First-principles data

When cubic double perovskite TaCrSr2O6 is calculated with r2SCAN+U, the incompressibility is 182 GPa.